1. triclinic Sc3Ir6Al2Ga19 in #1, mid pair: PET-OMAD-S (machine-learned potential) (remark: doubtful: the cells may differ in a second way, such as a distortion that only some of them made, so their differences needn't come from the stated change) E(pair) − E(isolated defects) -0.293 eV
2. monoclinic Mg4Al2Ta2SeN7 in #8, dopants close together: GGA-PBEsol E(pair) − E(isolated defects) 0.162 eV
3. RuNi3InSi7 in P1, close pair: PET-MAD-S 1.6 (machine-learned potential) E(pair) − E(isolated defects) -0.181 eV
4. triclinic Y3MnAlPS6 in #1, mid pair: MACE-MPA-0 (machine-learned potential) (remark: not the ground state) E(pair) − E(isolated defects) 0.677 eV
5. monoclinic Ca2Mg25Sc18Ru9 in #8, dopants close together: optPBE-vdW (remark: doubtful: it includes the strain energy of another functional's geometry) E(pair) − E(isolated defects) 0.324 eV
6. W9Tl2Si16 in P1, far pair: HSE06 hybrid DFT (remark: doubtful: it includes the strain energy of another functional's geometry) E(pair) − E(isolated defects) -0.383 eV
7. triclinic MgGa5AlN2P5 in #1, dopants close together: PET-OMat-S (machine-learned potential) E(pair) − E(isolated defects) 0.219 eV
8. YSb7 in Pm, far pair: PET-MAD-S 1.6 (machine-learned potential) E(pair) − E(isolated defects) -0.162 eV
9. monoclinic La6Pd9Au3Si2Sb10 in #3, far configuration: r2SCAN meta-GGA (remark: doubtful: the reference from which the result counts may be unsound) E(pair) − E(isolated defects) -0.197 eV
10. Ti4TaW13 in P3m1, close pair: EAM (force field) (remark: doubtful: the cells may differ in a second way, such as a distortion that only some of them made, so their differences needn't come from the stated change) E(pair) − E(isolated defects) -0.131 eV
11. triclinic Na10Pd5S9O in #1, far configuration: CHGNet 0.3.0 (machine-learned potential) E(pair) − E(isolated defects) -0.108 eV
12. trigonal In9Ga3SbSe11 in #143, far configuration: DFT-LDA (remark: doubtful: it includes the strain energy of another functional's geometry) E(pair) − E(isolated defects) -0.133 eV
13. triclinic Sc15Mo3N16F2 in #1, far configuration: DFT-LDA (remark: doubtful: it includes the strain energy of another functional's geometry) E(pair) − E(isolated defects) 0.106 eV
14. trigonal La6Ag6BiSb5 in #150, mid pair: HSE06 hybrid DFT (remark: doubtful: it includes the strain energy of another functional's geometry) E(pair) − E(isolated defects) -0.009 eV
15. triclinic Mg7AgSi4 in #2, dopants close together: OFR2 (remark: doubtful: it includes the strain energy of another functional's geometry) E(pair) − E(isolated defects) 0.082 eV
16. tetragonal Rh8Al7Sb in #139, dopants close together: HSE06 hybrid DFT (remark: doubtful: it includes the strain energy of another functional's geometry) E(pair) − E(isolated defects) -0.510 eV